At the PBEsol level, AgLa₃O₆ (#10) shows a heat of formation of -2.69 eV per atom. According to HSE06, V2Pt3Zn (P4/mmm) has a heat of formation of -0.68 eV per atom. According to PET-OMAD-S (machine-learned potential), C₃N₂Nb₆ (#12) has a heat of formation of -0.92 eV per atom. According to LDA, In₄SSe₂Te (#6) has a heat of formation of -0.44 eV per atom.